Calculations on La on Hf's site next to interstitial H in HfO2 [Pca21] (charge +1, spin 1/2, about C1 symmetry, nucleus: Hf with 7 O at 2.02 to 2.26 Å, 4.02 Å from the atom with the most spin) with PBEsol on HSE06 geometries (remark: a lower, rearranged state exists; the electron may be partly the host's own; the isotropic part lacks core polarization) yield an isotropic ¹⁷⁷Hf hyperfine coupling a of 8.40 MHz and an axial ¹⁷⁷Hf hyperfine coupling b (A∥ = a + 2b) of 4.99 MHz.